Computed values

According to SOGGA, FeIr6Cu [P4/mmm, tetragonal] (-3.6% [110] uniaxial strain) has a density of states within about 0.2 eV of the Fermi level of 1.202 states/eV per atom and a largest spin moment on one atom of 0.000 μB. According to r2SCAN+D3(BJ), TiSe3 [Cmcm, orthorhombic] has a density of states within about 0.2 eV of the Fermi level of 0.064 states/eV per atom. At the LDA (VWN) level, Lu4ScIn5 [P4/mmm, tetragonal] shows a density of states within about 0.2 eV of the Fermi level of 0.832 states/eV per atom. At the DFT (PBEsol) level, Mg2Ag3Cd3 [P-6m2] (+1.6% uniaxial strain along [1-100], other dimensions held) shows a density of states within about 0.2 eV of the Fermi level of 0.305 states/eV per atom, an energy relative to the unstrained cell of 1.497 meV/atom and a uniaxial stress, positive in tension of 1.828 GPa. At the BEEF-vdW level, Pb2NbO4 [I4/mmm, tetragonal] shows a density of states within about 0.2 eV of the Fermi level of 0.427 states/eV per atom. According to SCAN, cubic perovskite LaTiO3 has a density of states within about 0.2 eV of the Fermi level of 0.405 states/eV per atom. At the DFT (r2SCAN) level, La2Ir4GaGe3 [P-4m2, tetragonal] shows a density of states within about 0.2 eV of the Fermi level of 0.587 states/eV per atom. At the mBEEF level, B19 MoPt (-1.5% (001) biaxial strain) shows a density of states within about 0.2 eV of the Fermi level of 0.552 states/eV per atom, a mean Fermi velocity of 4.535 10⁵ m/s, an energy relative to the unstrained cell of 14.28 meV/atom and a mean in-plane stress, positive in tension of -10.55 GPa. According to rSCAN, NbPdAg [I4mm] (on the lattice of ZrPdAg) (remark: doubtful: the average over energy may be far from the value at the Fermi level itself, and can even change the other way) has a density of states within about 0.2 eV of the Fermi level of 0.641 states/eV per atom. At the DFT-LDA level, Fe2Ga2Te5 [P-3m1] (remark: not the ground state) shows a density of states within about 0.2 eV of the Fermi level of 0.582 states/eV per atom, a spin polarisation near the Fermi level of -14.85 % and a largest spin moment on one atom of 1.374 μB. At the hybrid DFT (HSE06) level, CaRuC [P4/nmm, tetragonal] (under 1.5 GPa) shows a density of states within about 0.2 eV of the Fermi level of 0.207 states/eV per atom. According to PBEsol+SOC, CaCoNiGe2 [I-4m2, tetragonal] (-1% (001) biaxial strain) has a density of states within about 0.2 eV of the Fermi level of 0.667 states/eV per atom, a largest spin moment on one atom of 0.458 μB and a largest orbital moment on one atom, in size of 0.036 μB. According to DFT (r2SCAN), HfFe2Sn3 [Cmmm, orthorhombic] has a density of states within about 0.2 eV of the Fermi level of 0.711 states/eV per atom. At the rSCAN level, RuIr7 [Fm-3m] shows a density of states within about 0.2 eV of the Fermi level of 0.936 states/eV per atom. According to WC, Sn4N5 [C2/m] has a density of states within about 0.2 eV of the Fermi level of 0.191 states/eV per atom. According to DFT (r2SCAN), NiPd5Si3 [I-4m2, tetragonal] (-1% [100] uniaxial strain) has a density of states within about 0.2 eV of the Fermi level of 0.479 states/eV per atom, an energy relative to the unstrained cell of 0.911 meV/atom and a uniaxial stress, positive in tension of -1.562 GPa.